DFT results

Compound, Symmetry, System, Method, Remark, Result
Al3Ca4Si, "Pmm2, No. 25", -, PBEsol, -, density of states within about 0.4 eV of the Fermi energy 0.591 states/eV per atom
Sc2PAs, "P63/mmc, No. 194", "(11-20) slab, 7.5 Å film", HSE06, -, calculated band gap 0.43 eV
Rh3Si, I4/mcm, "In substituting for Si, 1 in 8", r²SCAN+SOC, -, density of states within about 0.4 eV of the Fermi energy 0.830 states/eV per atom
WZrGe, "Pnma, No. 62", "(001) slab, 12.4 Å film", PBEsol, -, WF 4.27 eV
HfGeSiN4, "Cm, No. 8", "Ta incorporated on the Hf sublattice (6-fold site), 1 in 4", HSE06, doubtful: it includes the strain energy of another functional's geometry, substitution energy E_sub 2.28 eV
Lu4B3C4, "P2/m, No. 10", -, PBEsol, -, lattice parameter along the a axis 3.362 angstrom; lattice parameter b 3.443 angstrom; lattice parameter c 11.67 angstrom
Ba2SbSnP, P21/m, "(010) surface, 4.6 Å film", HSE06, -, conduction band minimum below the vacuum level 3.09 eV
Ga9ZnMg2, "P4/mmm, No. 123", "Sn incorporated on the Mg sublattice, 1 in 4", PBEsol, -, density of states within about 0.4 eV of the Fermi energy 0.347 states/eV per atom
In5FeY, "Pmmm, No. 47", "Zr incorporated on the Y sublattice, 1 in 4", PBEsol, -, lattice parameter along the a axis 4.507 angstrom; lattice parameter b 4.501 angstrom; lattice parameter c 7.418 angstrom; mean distance between the dopant and its 12 nearest neighbours 3.164 angstrom; per-atom volume change ΔV/V_0 -1.543 %
PtPd3Ge2, "C2/c, No. 15", "(001) slab, 3.8 Å film", r2SCAN, -, density of states within about 0.2 eV of the Fermi energy 0.395 states/eV per atom
Na2PtI6, R-3, "sheet, 2 layers", HLE17, -, conduction band minimum below the vacuum level 6.41 eV
Zr2InAl, I-4m2, -, r²SCAN+D3(BJ), -, density of states within about 0.4 eV of the Fermi energy 0.568 states/eV per atom
LiZrPtGa, F-43m, -, WC, doubtful, reciprocal of the direction-averaged inverse hole effective mass 0.731 m_0
In3PSb2, "P-3m1, No. 164", "neutral In self-interstitial, 24-atom cell", PBEsol, -, density of states within about 0.4 eV of the Fermi energy 0.407 states/eV per atom
Co4Zr3Hf3Si6, "Amm2, No. 38", "Ru incorporated on the Co sublattice (site 2 of 2), 1 in 12", SevenNet-0 (machine-learned potential), -, substitution energy E_sub -0.06 eV
Mn6YGe6, "P6/mmm, No. 191", "As incorporated on the Ge sublattice (site 2 of 3), 5.56% As", PBEsol, -, density of states within about 0.4 eV of the Fermi energy 0.559 states/eV per atom; DOS spin polarization near E_F 6.75 %; total spin magnetic moment of the cell 34.03 μ_B; maximum atom-resolved spin moment 2.035 μ_B
Ni2VSi3, "R3m, No. 160", "neutral vacant Ni site (next to 5 Si and 3 V), 24-atom cell", r2SCAN, -, average outward breathing displacement of the defect's nearest neighbours -0.135 angstrom; maximum host-atom displacement Δr_max 0.289 angstrom
Al3Fe4Si, "P4/mmm, No. 123", -, HSE06, doubtful: it includes the strain energy of another functional's geometry, formation energy per atom 0.04 eV per atom
Sc2C, "P-3m1, No. 164", "(10-10) slab, 14.2 Å film", r2SCAN, -, nearest-neighbor distance averaged over all atoms 2.237 angstrom; geometric slab thickness excluding atomic radii 12.93 angstrom; shortest interatomic contact 2.154 angstrom
In7P6As, R3m, -, r²SCAN+rVV10, -, calculated largest spacing between adjacent energy levels near the Fermi level 0.782 eV; calculated electronic gap between occupied and empty levels 0.782 eV
MnMoV2, -, "slab cut parallel to the (110) plane, about 8 Å thick, with Fe for the outermost Mn", optB86b-vdW, -, density of states within about 0.2 eV of the Fermi energy 1.056 states/eV per atom; DOS spin polarization near E_F -1.75 %; maximum atom-resolved spin moment 0.781 μ_B
Bi2ZnLa6, "P-62m, No. 189", -, r²SCAN+D3(BJ), -, V/N 32.4 Å³ per atom
AgPtSc, "P4/nmm, No. 129", "neutral vacant Sc site, 24-atom cell", r2SCAN, -, density of states within about 0.4 eV of the Fermi energy 0.447 states/eV per atom
Cu7Ag3, "P4/mmm, No. 123", -, EAM (force field), doubtful: it relaxed to a cell whose proportions differ from the given one's by over 8%, softest optical mode frequency at q = 0 (negative if unstable) 46.88 cm^-1
Sn3Ge2S5Se5, "Cm, No. 8", -, r²SCAN+D3(BJ), -, mean interlayer distance 6.076 angstrom
AlCuPtY3Mg3, "P3, No. 143", -, HSEsol, -, density of states within about 0.4 eV of the Fermi energy 0.585 states/eV per atom
Pd3PtTe8, "C2/m, No. 12", "neutral Pt on the Pd site (site 2 of 2), 36-atom cell", r2SCAN, -, density of states within about 0.4 eV of the Fermi energy 0.419 states/eV per atom
BaPtAl2, Cmcm, "(001) surface, 11.0 Å film", rev-vdW-DF2, doubtful: it includes the strain energy of another functional's geometry, surface energy per unit area 1.09 J/m^2
GaAuZr, "Pnma, No. 62", "(110) slab, 6.9 Å film", r2SCAN, -, surface energy per unit area 1.75 J/m^2
In2ScSe4, "R-3m, No. 166", -, r²SCAN+D3(BJ), -, lattice parameter along the a axis 4.041 angstrom; lattice parameter c 40.72 angstrom; volumetric mass density 5.107 g/cc; nearest-neighbor distance averaged over all atoms 2.644 angstrom; mean interlayer distance 13.57 angstrom
Li2H6PtO6, "P-3, No. 147", "freestanding sheet, 1 layer", rev-vdW-DF2, -, energy of cleavage 0.72 J/m^2
W4NbS8Se2, "Cm, No. 8", "neutral W on the Se site (site 1 of 2), 30-atom cell", HSE06, "doubtful: the average over energy may be far from the value at the Fermi level itself, and can even change the other way", density of states within about 0.4 eV of the Fermi energy 0.144 states/eV per atom